DFT results

compound	space group	system	method	remark	surface energy γ [J/m²]	measured
InGaAlAs$_{3}$(1 0 0) surface	#44	8.3 Å slab	TPSS	doubtful: it includes the strain energy of another functional's geometry	0.56	-
Ta$_{2}$W$_{2}$CN$_{3}$(1 0 0) surface	#44	5.8 Å slab	PBEsol	-	3.24	-
Sc$_{2}$AlN$_{3}$(0 0 1) surface	#139	13.1 Å slab	SevenNet-l3i5 (machine-learned potential)	-	0.79	-
IrCo2Ga3	P4/mmm	(110) surface, 6.2 Å film	PET-OMat-S (machine-learned potential)	-	1.29	-
Na$_{3}$Sn(1 0 0) surface	#139	9.6 Å slab	PET-OMAD-S (machine-learned potential)	-	0.35	-
MnSiSb2	P3m1	(11-20) surface, 4.0 Å film	LDA	doubtful: it includes the strain energy of another functional's geometry	0.65	-
white tin (Sn)	-	(1 0 0) surface, 14.8 Å slab	PET-OMat-S (machine-learned potential)	-	0.37	Sn (I41/amd): mean surface energy = 0.68 J/m² (solid at melting point)
Ag$_{2}$PdSn(1 0 0) surface	#59	9.3 Å slab	PET-MAD-S 1.6 (machine-learned potential)	-	0.87	-
B1 ZrN(0 0 1) surface	-	6.8 Å slab	PBEsol	-	1.60	-
TiGaSb(1 0 0) surface	#43	6.6 Å slab	rev-vdW-DF2	doubtful: it includes the strain energy of another functional's geometry	1.26	-
MgZn2S2Se	I-4m2	(100) surface, 4.0 Å film	PBE+D3(BJ)	doubtful: it includes the strain energy of another functional's geometry	0.62	-
LuNiZnIn	F-43m	(110) surface, 4.6 Å film	PET-OMat-S (machine-learned potential)	-	0.91	-
chalcopyrite MgSiN$_{2}$(1 1 0) surface	-	9.8 Å slab	PBE	-	2.02	-
double perovskite Ba$_{2}$CaMoO$_{6}$(1 1 0) surface	-	8.8 Å slab	PW91	doubtful: it includes the strain energy of another functional's geometry	0.98	-
Al$_{4}$PAs$_{2}$Sb(11$\bar{2}$0) surface	#160	4.1 Å slab	revTPSS	doubtful: it includes the strain energy of another functional's geometry	0.55	-
PbSnS$_{2}$(0 1 0) surface	#38	8.1 Å slab	r²SCAN	-	0.28	-
rock-salt SrSe(1 1 0) surface	#225	13.2 Å slab	LAK	doubtful: it includes the strain energy of another functional's geometry	0.83	-
SmPtSi$_{3}$(1 0 0) surface	#107	4.3 Å slab	PET-OMat-S (machine-learned potential)	-	0.98	-
InGaP$_{2}$(11$\bar{2}$0) surface	#156	4.0 Å slab	LDA	doubtful: it includes the strain energy of another functional's geometry	0.65	-
D03-ordered Fe$_{3}$Al(1 1 0) surface	-	8.0 Å slab	MEAM (force field)	-	2.09	-
HfTiO$_{4}$(0 1 0) surface	#11	3.6 Å slab	PBE	-	0.43	-
CoNi$_{2}$Cu(1 1 0) surface	#99	3.5 Å slab	EAM (force field)	-	1.87	-
NaAgH2F4	C2/m	(010) surface, 5.3 Å film	SevenNet-0 (machine-learned potential)	-	0.22	-
GaAlNAs(11$\bar{2}$0) surface	#160	3.5 Å slab	PBE	-	0.11	-